Calculated properties

MACE-MPA-0 (machine-learned potential) predicts that stannite Cu2MnSnS4 [I-42m] has a V/N of 20.6 Å3/atom.